DFT results

We ran GGA-PBEsol on (Ca, Zr)-codoped w-AlN with Ca on 16.7% and Zr on 16.7% of cation sites (fully relaxed, single Al₃₂Ca₈Zr₈N₄₈ SQS, single domain) (remark: not checked against measurements) and found that its elastic constant C11 is 253 GPa, its elastic constant C12 is 129 GPa, its elastic constant C13 is 114 GPa, its elastic constant C33 is 201 GPa and its elastic constant C44 is 75 GPa. We ran GGA-PBEsol on polar orthorhombic (Pca21) ZrO₂ (monodomain (001) film at a biaxial strain of +1%, Voigt axes set with 1 on the long axis and 3 on the polarization vector counted from the fluorite structure) (remark: not checked against measurements) and found that its elastic constant C11 is 320 GPa, its elastic constant C22 is 366 GPa, its elastic constant C33 is 348 GPa, its elastic constant C23 is 116 GPa, its elastic constant C13 is 95 GPa and its elastic constant C12 is 117 GPa. We ran r2SCAN+rVV10 on wurtzite AlN containing 25 at.% scandium relative to total cations ((0001)-oriented film at -1% biaxial strain, single Al₃₆Sc₁₂N₄₈ special quasirandom structure, monodomain) (remark: not checked against measurements) and found that its elastic constant C11 is 344 GPa, its elastic constant C12 is 159 GPa, its elastic constant C13 is 132 GPa, its elastic constant C33 is 275 GPa and its elastic constant C44 is 100 GPa. When wurtzite ZnO containing 33.3 at.% magnesium relative to total cations ((0001)-oriented film at -2% biaxial strain, single Zn₃₂Mg₁₆O₄₈ special quasirandom structure, monodomain) is calculated with r²SCAN (remark: not checked against measurements), the elastic constant C11 is 214 GPa, the elastic constant C12 is 129 GPa, the elastic constant C13 is 111 GPa, the elastic constant C33 is 242 GPa and the elastic constant C44 is 37 GPa. We ran HSE on Pca2₁ ZrO₂ with Ca on 3.12% and Nb on 6.25% of the cation sites (zero stress, single Zr₂₉Nb₂CaO₆₄ SQS, single domain, axis 1 ∥ long axis, axis 3 ∥ P (fluorite reference)) (remark: not checked against measurements) and found that its elastic constant C11 is 326 GPa, its elastic constant C22 is 388 GPa, its elastic constant C33 is 383 GPa, its elastic constant C23 is 125 GPa, its elastic constant C13 is 91 GPa and its elastic constant C12 is 122 GPa. We ran r2SCAN+rVV10 on wurtzite AlN with In on 16.7% of the cation sites ((0001) film at +2% biaxial strain, one quasi-random Al40In8N48 cell, single domain) (remark: not checked against measurements) and found that its elastic constant C11 is 332 GPa, its elastic constant C12 is 109 GPa, its elastic constant C13 is 103 GPa, its elastic constant C33 is 310 GPa and its elastic constant C44 is 110 GPa. We ran LDA on Pca2₁ ZrO₂ with Mg on 3.12% and Nb on 6.25% of the cation sites (zero stress, single Zr₂₉Nb₂MgO₆₄ SQS, single domain, axis 1 ∥ long axis, axis 3 ∥ P (fluorite reference)) (remark: not checked against measurements) and found that its elastic constant C11 is 391 GPa, its elastic constant C22 is 385 GPa, its elastic constant C33 is 367 GPa, its elastic constant C23 is 128 GPa, its elastic constant C13 is 122 GPa and its elastic constant C12 is 159 GPa. We ran LDA on polar orthorhombic (Pca21) ZrO2 with Ta on 12.5% of the cation sites and N on 6.25% of the anion sites (stress-free, one quasi-random Zr28Ta4O60N4 cell, single domain, axis 1 the long one and 3 along the polarization as counted from fluorite) (remark: not checked against measurements) and found that its elastic constant C11 is 412 GPa, its elastic constant C22 is 406 GPa, its elastic constant C33 is 396 GPa, its elastic constant C23 is 142 GPa, its elastic constant C13 is 133 GPa and its elastic constant C12 is 166 GPa. When polar orthorhombic (Pca21) HfO₂ with Sr on 3.12% of the cation sites and compensating vacancies on 1.56% of the O sites ((111)-oriented film, ε = 0% (biaxial), one Hf₃₁SrO₆₃ special quasirandom structure, monodomain, x1 along the long cell axis, x3 along P referenced to fluorite) is calculated with r²SCAN (remark: not checked against measurements), the elastic constant C11 is 368 GPa, the elastic constant C22 is 390 GPa, the elastic constant C33 is 389 GPa, the elastic constant C23 is 126 GPa, the elastic constant C13 is 108 GPa and the elastic constant C12 is 139 GPa. When polar orthorhombic (Pca21) Hf₀.₅Zr₀.₅O₂ with Ga on 12.5% of the cation sites and compensating vacancies on 3.12% of the O sites (zero stress, single Hf₁₄Zr₁₄Ga₄O₆₂ SQS, single domain, axis 1 ∥ long axis, axis 3 ∥ P (fluorite reference)) is calculated with HSE (remark: not checked against measurements; the polar phase is strongly distorted), the elastic constant C11 is 288 GPa, the elastic constant C22 is 369 GPa, the elastic constant C33 is 370 GPa, the elastic constant C23 is 124 GPa, the elastic constant C13 is 81 GPa and the elastic constant C12 is 112 GPa. We ran GGA-PBEsol on (Ca, Si)-codoped w-GaN with Ca on 12.5% and Si on 12.5% of cation sites (fully relaxed, single Ga₃₆Ca₆Si₆N₄₈ SQS, single domain) (remark: not checked against measurements) and found that its elastic constant C11 is 281 GPa, its elastic constant C12 is 121 GPa, its elastic constant C13 is 99 GPa, its elastic constant C33 is 302 GPa and its elastic constant C44 is 76 GPa. We ran r2SCAN+rVV10 on wurtzite Al0.67Sc0.33N with Y on 16.7% of the cation sites ((0001) film at 0% biaxial strain, one quasi-random Al24Sc16Y8N48 cell, single domain) (remark: not checked against measurements) and found that its elastic constant C11 is 255 GPa, its elastic constant C12 is 150 GPa, its elastic constant C13 is 130 GPa, its elastic constant C33 is 168 GPa and its elastic constant C44 is 96 GPa. When Ce-alloyed polar Pca2₁ ZrO₂ with Ce on 6.25% of cation sites (zero stress, single Zr₃₀Ce₂O₆₄ SQS, single domain, axis 1 ∥ long axis, axis 3 ∥ P (fluorite reference)) is calculated with r2SCAN+rVV10 (remark: not checked against measurements), the elastic constant C11 is 363 GPa, the elastic constant C22 is 381 GPa, the elastic constant C33 is 368 GPa, the elastic constant C23 is 128 GPa, the elastic constant C13 is 112 GPa and the elastic constant C12 is 146 GPa. When Y-doped ferroelectric orthorhombic ZrO₂ (Pca2_1, 12.5% of cation sites) with charge-compensating vacancies on 3.12% of the O sites and the dopants successively filling adjacent cation planes perpendicular to the a axis (stress-free Zr₂₈Y₄O₆₂ cell, monodomain, 1 = long axis, 3 = polarization direction with fluorite as the nonpolar reference) is calculated with GGA-PBEsol (remark: not checked against measurements; the polar phase is strongly distorted), the elastic constant C11 is 322 GPa, the elastic constant C22 is 384 GPa, the elastic constant C33 is 369 GPa, the elastic constant C23 is 124 GPa, the elastic constant C13 is 103 GPa and the elastic constant C12 is 121 GPa. When polar orthorhombic (Pca21) ZrO2 with La on 3.12% of the cation sites, Al on 3.12% of the cation sites and compensating vacancies on 1.56% of the O sites (stress-free, one quasi-random Zr30LaAlO63 cell, single domain, axis 1 the long one and 3 along the polarization as counted from fluorite) is calculated with GGA-PBEsol (remark: not checked against measurements), the elastic constant C11 is 338 GPa, the elastic constant C22 is 330 GPa, the elastic constant C33 is 325 GPa, the elastic constant C23 is 106 GPa, the elastic constant C13 is 100 GPa and the elastic constant C12 is 130 GPa. When (Zn, W)-codoped w-GaN with Zn on 12.5% and W on 4.17% of cation sites (fully relaxed, single Ga₄₀Zn₆W₂N₄₈ SQS, single domain) is calculated with GGA-PBEsol (remark: not checked against measurements), the elastic constant C11 is 312 GPa, the elastic constant C12 is 125 GPa, the elastic constant C13 is 94 GPa, the elastic constant C33 is 328 GPa and the elastic constant C44 is 80 GPa.